crystal & symmetry & method & result \\
\hline
SnLa2CaO6 & R-3, rhombohedral & r²SCAN & DOS effective mass of electrons m_de 0.80 m0; smallest principal value of the conduction-band effective mass tensor 0.66 m0; electron effective mass in the heaviest direction 1.04 m0; energy of the next band above the CBM at the same k-point, relative to the CBM 0.12 eV; DOS effective mass m_d* for holes 3.15 m0; hole effective mass in the lightest direction 1.29 m0 \\
NaMg2InS4 & Cmmm & r²SCAN & DOS effective mass of electrons m_de 0.41 m0; smallest principal value of the conduction-band effective mass tensor 0.35 m0; electron effective mass in the heaviest direction 0.49 m0; energy of the next band above the CBM at the same k-point, relative to the CBM 0.74 eV; DOS effective mass m_d* for holes 2.97 m0; hole effective mass in the lightest direction 0.54 m0 \\
HgAsO3 & P-31m, trigonal & r²SCAN+rVV10 & DOS effective mass of electrons m_de 0.23 m0; smallest principal value of the conduction-band effective mass tensor 0.15 m0; electron effective mass in the heaviest direction 0.29 m0; energy of the next band above the CBM at the same k-point, relative to the CBM 3.73 eV; DOS effective mass m_d* for holes 1.59 m0; hole effective mass in the lightest direction 0.37 m0 \\
MnPbTeI2 & P3m1, trigonal & r²SCAN+rVV10 & DOS effective mass of electrons m_de 1.62 m0; smallest principal value of the conduction-band effective mass tensor 0.55 m0; energy of the next band above the CBM at the same k-point, relative to the CBM 0.52 eV; DOS effective mass m_d* for holes 1.65 m0; hole effective mass in the lightest direction 0.48 m0; hole effective mass in the heaviest direction 1.63 m0 \\